First-principles data

PET-OMat-S (machine-learned potential) predicts that In2GaAsSb2 (P3m1) has a lowest Γ-point phonon frequency excluding acoustic modes (imaginary reported as negative) of 32.62 cm⁻¹.
PET-OMAD-S (machine-learned potential) gives CaZnW2O8 (P2, #3) a lowest Γ-point phonon frequency excluding acoustic modes (imaginary reported as negative) of 64.64 cm⁻¹.
PET-OMAD-S (machine-learned potential) predicts that ZnSiN2 (R3m, #160) has a lowest Γ-point phonon frequency excluding acoustic modes (imaginary reported as negative) of 177.5 cm⁻¹.
LDA gives LiBS2 (P3m1, #156) (uniaxial strain ∥ [0001]: +2%, transverse dimensions constant) a lowest Γ-point phonon frequency excluding acoustic modes (imaginary reported as negative) of 123.3 cm⁻¹.
PET-OMat-S (machine-learned potential) predicts that NaGe2 (P-3m1, #164) has a lowest Γ-point phonon frequency excluding acoustic modes (imaginary reported as negative) of 107.7 cm⁻¹.
PET-MAD-S 1.6 (machine-learned potential) predicts that InGa5Al2As8 (Cm, #8) has a lowest Γ-point phonon frequency excluding acoustic modes (imaginary reported as negative) of 45.64 cm⁻¹.
MACE-MPA-0 (machine-learned potential) gives RuCoGeAl (P4mm) a lowest Γ-point phonon frequency excluding acoustic modes (imaginary reported as negative) of 139.2 cm⁻¹.
PET-OMAD-S (machine-learned potential) gives CsBaInP2 (P-4m2, #115) a lowest Γ-point phonon frequency excluding acoustic modes (imaginary reported as negative) of -41.42 cm⁻¹.
PBEsol predicts that Ge (P63/mmc, #194) has a lowest Γ-point phonon frequency excluding acoustic modes (imaginary reported as negative) of -40.28 cm⁻¹.
PBE+D3(BJ) predicts that ZrCl4 (P2/c, #13) ((010) plane strained biaxially by +2.4%) has a lowest Γ-point phonon frequency excluding acoustic modes (imaginary reported as negative) of 36.89 cm⁻¹, a mean high-frequency relative permittivity of 3.272 and a zero-frequency electronic refractive index (directional average) of 1.809.
PET-OMat-S (machine-learned potential) predicts that Sr2LaFeO6 (R-3, #148) has a lowest Γ-point phonon frequency excluding acoustic modes (imaginary reported as negative) of 66.36 cm⁻¹.
SevenNet-l3i5 (machine-learned potential) predicts that In2GaAl3N3As3 (Cm, #8) has a lowest Γ-point phonon frequency excluding acoustic modes (imaginary reported as negative) of 70.05 cm⁻¹.
r2SCAN gives YSc2In2N5 (Imm2, #44) a lowest Γ-point phonon frequency excluding acoustic modes (imaginary reported as negative) of 102.8 cm⁻¹, a mean high-frequency relative permittivity of 8.354 and a zero-frequency electronic refractive index (directional average) of 2.890.
PET-MAD-S 1.6 (machine-learned potential) predicts that In5AlAs6 (P-4m2, #115) has a lowest Γ-point phonon frequency excluding acoustic modes (imaginary reported as negative) of 40.26 cm⁻¹.
LDA predicts that YHF (F-43m, #216) (remark: doubtful) has a lowest Γ-point phonon frequency excluding acoustic modes (imaginary reported as negative) of 327.2 cm⁻¹.
rSCAN predicts that hexagonal close-packed Mg has a lowest Γ-point phonon frequency excluding acoustic modes (imaginary reported as negative) of 131.4 cm⁻¹.
SevenNet-0 (machine-learned potential) predicts that Ti2CN (P4/mmm) (at 8 GPa) has a lowest Γ-point phonon frequency excluding acoustic modes (imaginary reported as negative) of 204.0 cm⁻¹.
rev-vdW-DF2 gives WTiSeTe3 (P3m1, #156) (under 3 GPa pressure) a lowest Γ-point phonon frequency excluding acoustic modes (imaginary reported as negative) of 29.65 cm⁻¹.
PBEsol predicts that Sc4GaN5 (C2/m, #12) has a lowest Γ-point phonon frequency excluding acoustic modes (imaginary reported as negative) of 115.4 cm⁻¹.
SevenNet-0 (machine-learned potential) predicts that TiAgAl2 (P4/mmm, #123) (under 6 GPa pressure) has a lowest Γ-point phonon frequency excluding acoustic modes (imaginary reported as negative) of 112.5 cm⁻¹.
SevenNet-l3i5 (machine-learned potential) predicts that GeSi3 (Pmn21, #31) has a lowest Γ-point phonon frequency excluding acoustic modes (imaginary reported as negative) of 107.8 cm⁻¹.
PET-OMAD-S (machine-learned potential) predicts that InYAs2N4 (P-4m2, #115) has a lowest Γ-point phonon frequency excluding acoustic modes (imaginary reported as negative) of -425.0 cm⁻¹.
LDA predicts that Ca2ZrPbO6 (P4/mmm, #123) has a lowest Γ-point phonon frequency excluding acoustic modes (imaginary reported as negative) of -252.2 cm⁻¹.
PBE+D3(BJ) predicts that CdI2-type SnSe2 (uniaxial [0001] strain of -0.75%) has a lowest Γ-point phonon frequency excluding acoustic modes (imaginary reported as negative) of 125.0 cm⁻¹.
PET-OMat-S (machine-learned potential) predicts that Cd2Be3S4Te (R3m) has a lowest Γ-point phonon frequency excluding acoustic modes (imaginary reported as negative) of 29.49 cm⁻¹.
PBE predicts that In4SbAs3 (P-43m) (+3% biaxial strain in the (001) plane) has a lowest Γ-point phonon frequency excluding acoustic modes (imaginary reported as negative) of 46.82 cm⁻¹.
PET-OMAD-S (machine-learned potential) gives Ge2Bi2Te5 (Cm, #8) a lowest Γ-point phonon frequency excluding acoustic modes (imaginary reported as negative) of -67.64 cm⁻¹.
PW91 gives SiGe (Pmma) (+1.2% biaxial strain in the (100) plane) a lowest Γ-point phonon frequency excluding acoustic modes (imaginary reported as negative) of 101.7 cm⁻¹.
PBE gives YSi3 (Pm-3m) (at 10 GPa) a lowest Γ-point phonon frequency excluding acoustic modes (imaginary reported as negative) of -107.6 cm⁻¹.
MACE-MPA-0 (machine-learned potential) predicts that NaCl-type CsF (+3% biaxial strain parallel to (001), zero out-of-plane strain) has a lowest Γ-point phonon frequency excluding acoustic modes (imaginary reported as negative) of 66.76 cm⁻¹.
MACE-MPA-0 (machine-learned potential) gives HfNb2TiO8 (Cmm2) a lowest Γ-point phonon frequency excluding acoustic modes (imaginary reported as negative) of 74.43 cm⁻¹.
r2SCAN gives zinc blende MnN (F-43m, #216) ((110) plane strained biaxially by +1%) a lowest Γ-point phonon frequency excluding acoustic modes (imaginary reported as negative) of 506.1 cm⁻¹.